Simulation summary

crystal  system  functional  remark  log10 of the net rate per site in s⁻¹, ignoring competing reactions (150 °C)  log10 of the net rate per site in s⁻¹, ignoring competing reactions (250 °C)  log10 of the net rate per site in s⁻¹, ignoring competing reactions (350 °C)
amorphous Al2O3 with 7.2 OH/nm²  reaction O-H* + Hf(NMe2)4 → O-Hf(NMe2)3* + HNMe2 (Hf(NMe2)4 = tetrakis(dimethylamido)hafnium) at a full inhibitor layer of ethanol (bound by EtOH + OH* → C2H5O* + H2O; 5.4 per nm²), 1.11 nm² cell, gas at 10 Pa  transition-state theory on HSE06-D3(BJ)//r2SCAN+rVV10  not checked against measurements; a surface atom is drawn up, over an unknown barrier; from a constrained structure, not a true saddle; one patch of a glass that a learned potential made; the slab has a lower form; the top may be a constrained point on the way into the layer; with estimated vibrations  -15.2  -13.4  -12.1
bare Ru(0001)  reaction HfCp2Cl2 → Hf(C5H5)2Cl* + Cl* (HfCp2Cl2 = dichlorobis(cyclopentadienyl)hafnium) at a full inhibitor layer of acetylacetone (enol) (bound by Hacac → C5H7O2* + ½ H2; 2.5 per nm²), 1.57 nm² cell, gas at 10 Pa  transition-state theory on rev-vdW-DF2//r2SCAN+rVV10  not checked against measurements; from a constrained structure, not a true saddle; other bonds change too; the inhibitors move aside, over an unknown barrier; the product can fall back, so it assumes a further step that takes 1 s; the top may be a constrained point on the way into the layer; with estimated vibrations  -7.9  -9.2  -10.0